{"formula": "Ni3AgZn4 intermetallic", "sg": "Cmmm, No. 65", "case": "(010) surface, t_film = 18.0 Å", "xc": "DFT (PBE)", "density of states within about 0.2 eV of the Fermi level [states/eV per atom]": 0.423}
{"formula": "NaSn2As2", "sg": "R-3m", "case": "(11-20) surface, 6.1 Å film", "xc": "DFT (PBE)", "density of states within about 0.2 eV of the Fermi level [states/eV per atom]": 0.883}
{"formula": "tantalum niobium carbide (TaNb2C3)", "sg": "I4/mmm, No. 139", "case": "(001) surface, t_film = 6.7 Å", "xc": "DFT-LDA", "density of states within about 0.2 eV of the Fermi level [states/eV per atom]": 0.393}
{"formula": "L12 TiZn3", "sg": "Pm-3m", "case": "(111) surface, 6.7 Å film", "xc": "DFT (PBE)", "density of states within about 0.2 eV of the Fermi level [states/eV per atom]": 0.908}
{"formula": "face-centered cubic Al(001) surface", "case": "t_film = 4.0 Å", "xc": "DFT (PBE)", "density of states within about 0.2 eV of the Fermi level [states/eV per atom]": 0.544}
{"formula": "HgSnN2", "sg": "P3m1", "xc": "DFT-LDA", "density of states within about 0.2 eV of the Fermi level [states/eV per atom]": 0.253, "mean Fermi velocity [10⁵ m/s]": 1.753}
{"formula": "bcc Fe(111) surface", "case": "t_film = 4.0 Å", "xc": "DFT (PBE)", "density of states within about 0.2 eV of the Fermi level [states/eV per atom]": 0.978, "spin polarisation near the Fermi level [%]": -38.01, "largest spin moment on one atom [μB]": 3.030}
{"formula": "rock salt TiN", "xc": "DFT (PBE)", "density of states within about 0.2 eV of the Fermi level [states/eV per atom]": 0.408, "mean Fermi velocity [10⁵ m/s]": 7.225}
{"formula": "body-centered cubic Nb(110) surface", "case": "t_film = 11.5 Å", "xc": "DFT (PBE)", "density of states within about 0.2 eV of the Fermi level [states/eV per atom]": 1.316}
{"formula": "BaSn", "sg": "Cmcm", "case": "(001) surface, 18.9 Å film", "xc": "DFT (PBE)", "remark": "doubtful", "density of states within about 0.2 eV of the Fermi level [states/eV per atom]": 0.400}
{"formula": "FeB-type TiSi(100) surface", "case": "t_film = 16.3 Å", "xc": "DFT-LDA", "density of states within about 0.2 eV of the Fermi level [states/eV per atom]": 0.543}
{"formula": "molybdenum cobalt silicide (MoCoSi)", "sg": "F-43m, No. 216", "xc": "DFT (PBEsol)", "density of states within about 0.2 eV of the Fermi level [states/eV per atom]": 1.345, "mean Fermi velocity [10⁵ m/s]": 1.883, "spin polarisation near the Fermi level [%]": 32.07, "shear modulus (Hill average) [GPa]": 90.51, "Young's modulus (Hill average) [GPa]": 239.1, "elastic constant C11 [GPa]": 341.4}
{"formula": "YAuPb intermetallic", "case": "(110)-oriented slab, t ≈ 10 Å, outermost Au atoms replaced with Cd", "xc": "optB86b-vdW", "density of states within about 0.2 eV of the Fermi level [states/eV per atom]": 0.673}
{"formula": "NbAsP", "case": "(100)-oriented slab, ca. 8 Å thick, in the ordered crystal's own setting", "xc": "DFT (PBEsol)", "density of states within about 0.2 eV of the Fermi level [states/eV per atom]": 0.417}
{"formula": "LuNi2B2C", "sg": "I4/mmm, No. 139", "xc": "DFT (PBEsol)", "density of states within about 0.2 eV of the Fermi level [states/eV per atom]": 0.488}
{"formula": "yttrium copper germanide (YCu2Ge2)", "sg": "I4/mmm, No. 139", "xc": "DFT-LDA", "density of states within about 0.2 eV of the Fermi level [states/eV per atom]": 0.228}
{"formula": "niobium tungsten silicide (NbW2Si6)", "sg": "C2/m, No. 12", "case": "(100) surface, t_film = 16.0 Å", "xc": "DFT (PBE)", "density of states within about 0.2 eV of the Fermi level [states/eV per atom]": 0.441}
{"formula": "SrPdCdGa2 intermetallic", "sg": "P4/nmm, No. 129", "xc": "revPBE", "remark": "doubtful", "density of states within about 0.2 eV of the Fermi level [states/eV per atom]": 0.484}
{"formula": "pyrite-type PtBi2", "sg": "Pa-3", "case": "(001) surface, 13.4 Å film", "xc": "DFT (r2SCAN)", "density of states within about 0.2 eV of the Fermi level [states/eV per atom]": 0.355}
{"formula": "scandium cobalt carbide (Sc3CoC4)", "sg": "Immm, No. 71", "case": "(010) surface, t_film = 4.3 Å", "xc": "DFT (PBE)", "density of states within about 0.2 eV of the Fermi level [states/eV per atom]": 0.560}
{"formula": "TaW intermetallic", "sg": "Cmmm, No. 65", "case": "(010) surface, t_film = 18.5 Å", "xc": "RPBE", "density of states within about 0.2 eV of the Fermi level [states/eV per atom]": 0.835}
{"formula": "ordered Zr0.5Ti0.5Se2", "sg": "P2/m, No. 10", "case": "2D form, 3-layer-thick film", "xc": "vdW-DF-cx", "remark": "doubtful", "density of states within about 0.2 eV of the Fermi level [states/eV per atom]": 0.161}
{"formula": "lithium copper oxide (Li2CuO2)", "sg": "Immm, No. 71", "xc": "DFT (PBE)", "density of states within about 0.2 eV of the Fermi level [states/eV per atom]": 0.619}
{"formula": "AuAg3 intermetallic", "case": "(0001)-oriented slab, thickness: approx. 9 Å", "xc": "DFT (PBEsol)", "remark": "doubtful", "density of states within about 0.2 eV of the Fermi level [states/eV per atom]": 0.195}